Calculated properties

At the HSE12s level, Fe3Pt2PdNi6 (Pmm2, #25) (remark: doubtful: the cell isn't fully relaxed) shows a DOS within ~0.4 eV of E_F of 0.261 states/eV per atom, a spin polarization around the Fermi energy of -25.46 % and a largest local spin magnetic moment μ_spin of 3.732 Bohr magnetons.
At the HSE12s level, Fe13Ge3 (Pm-3m) (+3% uniaxial strain along [111], other dimensions held) shows a calculated E_gap of 0.0 eV.